## Mn3 Pd12 Sn1 (space group P4/mmm, #123)
r²SCAN results
EFG Vzz (Sn): -0.44 ×10²¹ V/m²
(Vxx − Vyy)/Vzz at the Sn site: 0.00

## B2 In1 Pt7 (space group C222, #21)
r²SCAN results
hyperbolic window width: 0.00 eV
average interband contribution to Im(ε) in the 800–2500 nm range: 47

## H3 Rb1 Se1 (space group Pmc2₁, #26)
r²SCAN+rVV10 shifted to the HSE06 gap results
E_onset (direct absorption, α = 1/μm): 4.58 eV
computed absorption onset energy minus bandgap: 0.25 eV
E_onset (direct absorption, α = 10/μm): 4.84 eV
α_dir(589 nm): 0.00 per μm
theoretical maximum power conversion efficiency of a 0.5 μm thick solar cell from direct absorption: 0.0 %

## SrCeInBr6 (space group P-31c)
r²SCAN+U results
minimum Ce–Br interatomic distance: 2.93 angstrom
minimum Sr–Br interatomic distance: 3.05 angstrom
minimum In–Br interatomic distance: 3.32 angstrom

## Ba1 Bi1 Br6 Tl1 (space group P-31c, #163)
r²SCAN+rVV10 results
occupied Bi 6s band centre relative to the VBM: -9.71 eV
n(Bi 6p) per atom summed over filled states: 2.0
n(Br 4p) per atom summed over filled states: 5.5
occupied Br 4p band centre relative to the VBM: -1.75 eV

## In6 Pd4 Sr1 (space group I-42m, #121)
r²SCAN results
real part of the dielectric function at 633 nm: 0.47
imaginary permittivity ε″ at 633 nm: 23

## Al2 Zn4 Zr3 (space group C2/m, #12)
r²SCAN results
electronic DOS at the Fermi energy: 0.42 per eV per atom

## Ag3 Cl6 I2 Mn1 (space group C2/m, #12)
HSE06 results
max. abs. magnetic moment per Mn atom (within atomic spheres): 3.87 μ_B
max. abs. magnetic moment per I atom (within atomic spheres): 0.30 μ_B
max. abs. magnetic moment per Ag atom (within atomic spheres): 0.27 μ_B
max. abs. magnetic moment per Cl atom (within atomic spheres): 0.11 μ_B

## Ta2VF12 (space group P-1)
r²SCAN+U+rVV10 results
rate of change of the band gap with pressure: -75.1 meV/GPa
computed volumetric deformation potential of the energy gap: 1.69 eV
computed direct band gap deformation potential ∂Eg,dir/∂ln V: 1.88 eV
volume dependence of the magnetic moment, ∂ln m/∂ln V: 0.00
bulk modulus −V(∂P/∂V): 22.4 GPa

## Ba1 In2 Rh1 Zn1 (space group P4/mmm, #123)
r²SCAN results
EFG Vzz (Zn): -12.0 ×10²¹ V/m²
(Vxx − Vyy)/Vzz at the Zn site: 0.00
size of the Zn NMR quadrupolar coupling CQ: 35.5 MHz
highest nuclear quadrupole resonance frequency of zinc: 10.7 MHz
EFG Vzz (In): -29.2 ×10²¹ V/m²
(Vxx − Vyy)/Vzz at the In site: 0.05

## Ba4 Ga3 Pt2 (space group C2/m, #12)
r²SCAN results
hyperbolic window width: 0.00 eV
average interband contribution to Im(ε) in the 800–2500 nm range: 32

## Au3 Cu4 Ni1 (space group I4/mmm, #139)
r²SCAN results
average volume per atom: 13.7 Å3/atom